First-principles data

Calculations on Sc2Si [Pnma] with PBEsol yield a fully quasi-harmonic average linear thermal expansivity at room temperature using the PBEsol functional of 11.0 ×10⁻⁶ K⁻¹ and an absolute ratio of negative- to positive-Grüneisen mode contributions to thermal expansion at room temperature (PBEsol) of 0.00 %.

With PBEsol, we obtain for NiCoSi4 [R-3m] a fully quasi-harmonic average linear thermal expansivity at room temperature using the PBEsol functional of 9.2 ×10⁻⁶ K⁻¹ and an absolute ratio of negative- to positive-Grüneisen mode contributions to thermal expansion at room temperature (PBEsol) of 0.00 %.

Calculations on Zr6Ru7Al16 [Fm-3m] with PBEsol yield a fully quasi-harmonic average linear thermal expansivity at room temperature using the PBEsol functional of 9.6 ×10⁻⁶ K⁻¹ and an absolute ratio of negative- to positive-Grüneisen mode contributions to thermal expansion at room temperature (PBEsol) of 1 %.